Calculated properties

We ran HSE06 on the (100) facet of CaPdAlSi2 (calcium palladium aluminum silicide) in #119 (slab thickness = 8.1 Å) and found that its work function Φ is 4.0 eV.
We ran r2SCAN on a neutral Sn-on-Se antisite defect (next to 1 In and 5 Sn) in InSn3Se4 (indium tin selenide) in #123 (32-atom host supercell) and found that its average displacement of first-nearest-neighbor atoms away from the defect site is -0.004 Å and its maximum host-atom displacement is 0.185 Å.
When a Sb-on-P substitution (site 3 of 4) in In3P2As in #6 (with 12.5% antimony) is calculated with HSE06, the computed max. energy gap near E_F is 0.668 eV and the computed energy of the lowest unoccupied state relative to the highest occupied state is 0.668 eV.
When InSnGaF6 (indium tin gallium fluoride) in #143 is calculated with SG4 (remark: doubtful: it includes the strain energy of another functional's geometry), the formation energy from the elements is -2.2 eV per atom.
When CaCu3SiGe3O12 in #148 is calculated with GAM, the magnetic moment per atom is 0.1 μ_B/atom.
When the (010) facet of Si5CGe4 in #8 (slab thickness = 3.7 Å) is calculated with HSE06, the computed direct gap E_g,dir is 1.552 eV.
When a Ni-on-Pd substitution in Ba4Pd3 intermetallic in #220 (substitution level 1/12) is calculated with optPBE-vdW, the density of electronic states g(E) within roughly 0.4 eV on either side of the Fermi level is 0.576 states/eV per atom.
When the (11-20) surface of Si4C3Sn in R3m (5.0 Å film) is calculated with PET-OMat-S (machine-learned potential), the specific surface energy is 1.4 J m-2.
We ran SCAN on MgCd2Y3Au2Ag in #38 (remark: doubtful: it includes the strain energy of another functional's geometry) and found that its formation energy from the elements is -0.8 eV per atom.
We ran optPBE-vdW on a (100)-cut slab of TlCu3Se2 (thallium copper selenide) (thickness ~14 Å, Te replacing the outermost Se atoms) and found that its work function Φ is 4.0 eV.
When the (001) facet of HfW2TiO8 (hafnium tungsten titanium oxide) in #71 (slab thickness = 10.3 Å) is calculated with BEEF-vdW (remark: doubtful: it includes the strain energy of another functional's geometry), the specific surface energy is 1.1 J m-2.
We ran EAM (force field) on the (100) facet of WPd3 intermetallic in #59 (slab thickness = 6.8 Å) and found that its specific surface energy is 1.6 J m-2.
We ran PBEsol on a neutral P monovacancy in AcZn2PN4 in #121 (32-atom host supercell) and found that its computed energy of the lowest unoccupied state relative to the highest occupied state is 0.000 eV.
We ran PBEsol on Ca3Cu4Ga4 in I-43m and found that its V/N is 19 Å^3/atom.
We ran r2SCAN on In3Ga2AlGeSb5 in #42 (well-separated dopants) and found that its pair binding energy (negative = bound) is -0.073 eV.
When a Hf-on-Tl substitution in Na2TlFeO4 (sodium thallium iron oxide) in #10 (substitution level 1/4) is calculated with r2SCAN (remark: doubtful), the total spin magnetic moment of the cell is 0.001 μB and the maximum site-projected spin moment is 3.960 μB.
We ran HSE06 on a neutral Ta-on-vanadium antisite defect (site 3 of 3) in VTaC2 (vanadium tantalum carbide) in #99 (48-atom host supercell) and found that its density of electronic states g(E) within roughly 0.4 eV on either side of the Fermi level is 0.325 states/eV per atom.
When TaMoCo3Al7 intermetallic in #1 is calculated with optB88-vdW, the density of electronic states g(E) within roughly 0.4 eV on either side of the Fermi level is 0.711 states/eV per atom.
When the (11-20) facet of TiCo2P2 (titanium cobalt phosphide) in #164 (slab thickness = 3.6 Å) is calculated with PBEsol, the specific surface energy is 2.1 J m-2.
When a neutral Mg monovacancy in MgPd2Ag intermetallic in #123 (32-atom host supercell) is calculated with TASK, the density of electronic states g(E) within roughly 0.4 eV on either side of the Fermi level is 0.305 states/eV per atom.
We ran PET-OMAD-S (machine-learned potential) on a Ta-on-Sc substitution in Sc2IrAl intermetallic in #225 (substitution level 1/16) and found that its substitutional energy is 1.2 eV.
We ran r2SCAN on a neutral Pt-on-Al antisite in Pt3NiCuAl3 in R3 (32-atom cell) and found that its maximum host-atom displacement is 0.271 Å.
We ran HSE06 on Rh2NiInB in P4/mmm and found that its density of electronic states g(E) within roughly 0.4 eV on either side of the Fermi level is 0.156 states/eV per atom.
When Ag substituting for Ga in Ta2GaC MAX phase in P63/mmc (1 in 8) is calculated with BEEF-vdW, the density of electronic states g(E) within roughly 0.4 eV on either side of the Fermi level is 0.363 states/eV per atom.